ion-pair production in the gas phase (e + WFCl4 → WFCl3⁺ + Cl⁻ + e) by r2SCAN-D4//ωB97X-D3(BJ) (remark: not checked against measurements) → thermochemical threshold at 0 K 7.71 eV
Cl substituting for Mo at the (112)[1-10] symmetric tilt grain boundary in C11b MoSi2, substituting on the most compressed Mo site, one solute atom per 0.82 nm² by r2SCAN (remark: not checked against measurements; the solute relaxes over 1 Å off that site) → E_seg relative to a substitutional site in bulk MoSi2 (negative if bound) -1.74 eV
a free-standing (011) film of 8 cation layers cut from polar orthorhombic (Pca21) ZrO2, polar axis c, with 1 H2O taken up on each face and 1 × (H⁺ taken off on the positive face and H⁺ added on the negative face) per 38 Å² cell by r2SCAN+rVV10 (remark: not checked against measurements) → mean M–(μ_2-O) bond distance on the face with positive bound charge 1.99 Å, average Bader charge on O atoms bonded to 2 cations at the positively polarized surface -1.26 e, mean M–(μ_3-O) bond distance on the face with positive bound charge 2.11 Å, average Bader charge on O atoms bonded to 3 cations at the positively polarized surface -1.30 e, mean bond length ⟨d⟩ between OH and its 1 cation neighbour on the face with positive bound charge 1.94 Å, ⟨q_Bader⟩ for OH coordinated by 1 cation on the positive polar face -0.64 e
amorphous SiO2 with 4.1 Si-CH3 groups/nm², C atom (bonded to 3 H and Al; one of 2 alike) of intact adsorbed AlMe2Cl, coverage 0.69 per nm² by r2SCAN on r2SCAN+rVV10 geometries (remark: one small patch, and a learned potential made the glass) → ground-state Bader charge of C -0.69 e, C Bader charge (core-hole state, incl. hole charge) -1.34 e, increase in the adsorbate's Bader electron population with the core hole (an overestimate of the charge transfer) 0.06